{"formula": "reaction TiCpCl3* + SiCl3* → TiCpCl2* + SiCl4* on Si-terminated C54-TiSi2(111)", "xc": "harmonic transition-state theory on rev-vdW-DF2", "remark": "this method missed its lab check on barriers; DFT didn't follow the whole path; further bonds break past the saddle", "log10(kf/s⁻¹) at 200 °C, per site at unit coverages": 5.5, "log10(kf/s⁻¹) at 300 °C, per site at unit coverages": 6.6, "log10(kf/s⁻¹) at 400 °C, per site at unit coverages": 7.3, "log10 of the reverse reaction rate per site in s⁻¹ at unit coverages and 300 °C": 10.9}
{"formula": "reaction Mo(HN(CH3)2)(N(CH3)2)(NH2)* → Mo(N(CH3)2)(NH2)* + HN(CH3)2* on Mo/N-terminated β-Mo2N(001)", "xc": "harmonic transition-state theory on RPBE//rev-vdW-DF2", "remark": "only an estimate, as no saddle converged", "log10(kf/s⁻¹) at 200 °C": 7.4, "log10(kf/s⁻¹) at 300 °C": 8.6, "log10(kf/s⁻¹) at 400 °C": 9.4, "log10 of the reverse reaction rate per site in s⁻¹ at unit coverages and 300 °C": 7.8}
{"formula": "a-GaZnO (Ga:Zn = 1:2)", "case": "O atom (bonded to 1 Ga and 3 Zn; 3.15 Å from the defect) at interstitial H (charge -1; as a hydroxyl; nearest metals Zn at 2.5 Å, Zn at 2.7 Å, Zn at 2.8 Å, Ga at 2.9 Å and Ga at 3.0 Å)", "xc": "LAK on r2SCAN geometries", "remark": "such values missed their lab check; a learned potential made the glass; it may ionize in a larger cell; metals trap two of the electrons, and in HSE06 such forms are almost never as stable as charge +1; the sign means little, as η is near 1", "¹⁷O QCC (C_Q) [MHz]": -1.69}
{"formula": "diamond (C)", "case": "substitutional Cu, charge 0, spin 3/2, about Td symmetry, nucleus: C with 4 C at 1.53 to 1.54 Å, 5.05 Å from the atom with the most spin, mean of 12 alike", "xc": "DD-PBE0 on HSE06 geometries", "isotropic ¹³C hyperfine coupling constant [MHz]": 1.48, "dipolar ¹³C hyperfine coupling constant T (A∥ = a_iso + 2T) [MHz]": 0.42, "N↑ − N↓ in the atom's Voronoi cell [electrons]": 0.007}
{"formula": "BHF(a) → BH(a) + F(a) on the Ir(211) facet", "xc": "optB88-vdW//rev-vdW-DF2", "remark": "not checked against measurements", "reaction energy with each species adsorbed separately [eV]": -0.05}
{"formula": "interstitial N at the Σ9 (221)[1-10] symmetric tilt grain boundary in CsCl-type RuAl", "case": "one solute atom per 0.80 nm²", "xc": "DFT (r2SCAN)", "remark": "not checked against measurements", "free-surface minus interface segregation energy per solute atom (Rice-Wang, negative = embrittling), with the most stable site on either fracture surface [eV]": -0.55, "change in work of separation per area, solute in the most favourable surface site on either side of the fracture [J/m²]": -0.11, "energy to transfer the solute from an interstitial site in bulk RuAl to its most stable site on either fracture surface [eV]": -1.20}
{"formula": "the gas-phase reaction SnMe3(tBu) → SnHMe3 + Me2C=CH2", "xc": "ωB97M-V//PBE0-D3(BJ)", "remark": "not checked against measurements", "enthalpy of activation at 298 K (one step) [kJ mol⁻¹]": 333.1, "one-step activation free energy at 298 K and 1 bar [kJ mol⁻¹]": 331, "one-step activation free energy at 500 K and 1 bar [kJ mol⁻¹]": 329, "one-step activation free energy at 700 K and 1 bar [kJ mol⁻¹]": 327}
{"formula": "CO* → C* + O* on Ni/Si-terminated NiSi(111)", "xc": "optB88-vdW//rev-vdW-DF2", "remark": "the same calculation in rev-vdW-DF2 missed its lab check", "reaction barrier measured from the adsorbed reactant [eV]": 0.95, "energy of the activated complex relative to the reactant in the gas phase [eV]": -0.04}
{"formula": "4H-SiC (P63mc) with Bi on 6.25% of the C sites (3.0×10²¹ cm⁻³)", "case": "periodic array of neutral dopants, site beside 4 Si (hexagonal), at the undoped r2SCAN lattice, site symmetry 3m, no spin-orbit coupling", "xc": "TASK on r2SCAN geometries", "remark": "not checked against measurements; another form is close in energy, and other methods may prefer it; the valence band edge is ill-defined", "calculated mean energy of the majority-spin Bi p level in the gap (above the valence band edge) [eV]": 0.24, "calculated bottom of the majority-spin Bi p level in the gap (above the valence band edge) [eV]": -0.040, "calculated top of the majority-spin Bi p level in the gap (above the valence band edge) [eV]": 0.54, "filling fraction of the majority-spin Bi p impurity level within the gap [%]": 100, "share on Bi of the majority-spin Bi p level in the gap [%]": 34}
{"formula": "Pd on Rh(110) in pseudomorphic registry", "xc": "r2SCAN+rVV10", "equibiaxial mismatch strain εxx = εyy relative to the film's own fcc (110) (tensile > 0) [%]": -2.6}
{"formula": "the gas-phase ligand exchange SiF4 + Al(CH3)2Cl → SiClF3 + Al(CH3)2F", "xc": "CCSD(T)//ωB97X-D3(BJ)", "remark": "not checked against measurements", "enthalpy change of the reaction at 298 K [kJ mol⁻¹]": 35.1}
{"formula": "β-Ga2O3 (space group C2/m) doped with 6.3×10²⁰ cm⁻³ Ge substituting for 1.67% of the Ga", "case": "periodic array of neutral dopants, site beside 4 O, at the undoped r2SCAN lattice, site symmetry m, no spin-orbit coupling", "xc": "TASK on r2SCAN geometries", "remark": "the same calculation in HSE06 missed its lab check; another form is close in energy, and other methods may prefer it", "calculated carrier-induced bandgap shift at matched electron density (undoped host, uniform neutralising background) [eV]": -0.024, "blue shift of the absorption edge of the undoped host at the same electron concentration in jellium [eV]": 0.761, "conductivity effective mass of the undoped host with an equal electron concentration in jellium [m_0]": 0.405, "bare plasma energy of the jellium-doped host at the same electron density [eV]": 1.47}
{"formula": "wurtzite Al0.75Sc0.25N with Ga on 25% of the cation sites", "case": "stress-free, one quasi-random Al24Sc12Ga12N48 cell", "xc": "DFT-PBEsol", "clamped static relative permittivity perpendicular to the c axis": 10.07, "static dielectric constant along c at fixed strain": 12.74}
{"formula": "As⁺ + Cl dissociation channel of isolated AsCl⁺", "xc": "ωB97M-V//ωB97X-D3(BJ)", "remark": "not checked against measurements; an atom's spin-orbit lowering may be too small", "ΔE of dissociation at 0 K [eV]": 3.91}
{"formula": "a-InGaO (In:Ga = 3:1)", "case": "O atom (of a hydroxyl; neighbours Ga at 1.92 Å (which has 5 O), In at 2.14 Å (6 O), In at 2.25 Å (6 O); H at 1.021 Å; 1.02 Å from the defect) at interstitial H (charge +1; as a hydroxyl; nearest metals Ga at 2.4 Å, In at 2.5 Å, Ga at 2.5 Å, In at 2.5 Å and In at 2.6 Å), 1 eV broadening, energy scale calibrated to ZnO's measured peak", "xc": "LAK with a full core hole on r2SCAN geometries", "remark": "not checked against measurements; a learned potential made the glass; the structure isn't a minimum in HSE06", "O K-edge σ_abs at peak 1 of 4 [Mb]": 0.68, "O K-edge absorption cross section at the 2nd of 4 peaks [Mb]": 1.24, "O K-edge XAS peak height (absolute cross section, 3rd of 4 peaks) [Mb]": 0.47, "photoabsorption cross-section σ at O K-edge peak 4 of 4 [Mb]": 0.49}
{"formula": "pair of neutral Ca and Zr atoms in vacuum", "case": "lowest electronic state found, spin-unrestricted", "xc": "scalar-relativistic ωB97M-V", "remark": "unlike r2SCAN's", "N↑ − N↓ at 0.8 Å separation": 0.00, "N↑ − N↓ at 1 Å separation": 2, "N↑ − N↓ at 1.8 Å separation": 0.00, "N↑ − N↓ at 2 Å separation": 0.00, "N↑ − N↓ at 2.2 Å separation": 0.00}
{"formula": "gas-phase reaction SbH2F → SbH2 + F", "xc": "a collision-limit estimate on PBE0-D3(BJ)", "remark": "not checked against measurements", "maximum possible log10 k∞ at 200 °C, k∞ in s⁻¹": -28.9, "maximum possible log10 k∞ at 300 °C, k∞ in s⁻¹": -21.0, "maximum possible log10 k∞ at 400 °C, k∞ in s⁻¹": -15.4}
{"formula": "gas-phase dissociative electron attachment e⁻ + Si(CH2tBu)(OMe)3 → Si(CH2tBu)(OMe)2 + OCH3⁻", "xc": "B2GP-PLYP-D3(BJ)//ωB97X-D3(BJ)", "remark": "not checked against measurements", "thermochemical threshold at 0 K [eV]": 3.73}
{"formula": "a-InGaO (In:Ga = 1:2)", "case": "O atom (bonded to 1 In and 3 Ga; 3.86 Å from the defect) at an O vacancy holding two H (charge +2; as one H on metal and a hydroxyl; the missing O was bonded to 1 In and 2 Ga; nearest metals Ga at 1.8 Å, In at 2.1 Å, Ga at 2.2 Å, In at 3.3 Å and Ga at 3.6 Å)", "xc": "LAK on r2SCAN geometries", "remark": "such values missed their lab check; a learned potential made the glass; the structure isn't a minimum in HSE06", "¹⁷O QCC (C_Q) [MHz]": 4.22}
{"formula": "Si DB with three Si nearest neighbours near the interface of Si(001)/SiO2/HfO2:La", "case": "0.7 Å into the Si from interface 1, the upper (001) face of Si against SiO2", "xc": "hybrid DFT (HSE06)", "remark": "one site in one model; this method failed its lab check", "E − Ev of Si for the vertical +1 → 0 transition [eV]": 0.29, "E_relax after vertical transition (+1 → 0) [eV]": 0.27, "configuration-coordinate difference ΔQ between the +1 and 0 charge states [amu^½ Å]": 3.2}
{"formula": "wurtzite Al0.83Sc0.17N with compensating vacancies on 2.08% of the cation sites and compensating vacancies on 2.08% of the N sites", "case": "stress-free, one quasi-random Al39Sc8N47 cell", "xc": "DFT (r2SCAN)", "open-circuit longitudinal sound velocity along the c axis [km s⁻¹]": 9.45}
{"formula": "loss of one H atom from adsorbed C2H2 to the Si/Ti-terminated Ti5Si3(0001) surface, leaving CHC* and H*", "xc": "r2SCAN+rVV10//rev-vdW-DF2", "remark": "the same calculation in rev-vdW-DF2 missed its lab check; run without spin, with rev-vdW-DF2's change with spin added; the program warned about an electronic state; the barrier may be too low, as DFT didn't follow the whole path", "reaction barrier measured from the adsorbed reactant [eV]": 1.11, "energy of the activated complex relative to the reactant in the gas phase [eV]": -3.51}
{"formula": "La-doped polar orthorhombic Hf0.5Zr0.5O2 (Pca2₁) with La on 6.25% of cation sites and charge-compensating vacancies on 1.56% of O sites", "case": "(001) film at 0% biaxial strain, one quasi-random Hf15Zr15La2O63 cell, uniform polarization reversal through the tetragonal structure", "xc": "r2SCAN+rVV10", "remark": "the tetragonal structure is distorted", "mean anion shift relative to the cation sublattice [Å]": 0.516, "Z* of an anion averaged over its travel [e]": -1.96}
{"formula": "the second transition state in the aqueous cleavage of the Si-N bond of SiF3-NHSiH3 (a cluster model of silicon nitride) by NH2OH (by its O)", "case": "3 further explicit waters, etchant at 1 mol/L, associative path; at this point: H transfer", "xc": "B3LYP-D4/C-PCM", "Si–N_LG distance (LG: leaving group) [Å]": 1.710, "imaginary frequency (absolute value) [cm-1]": 176}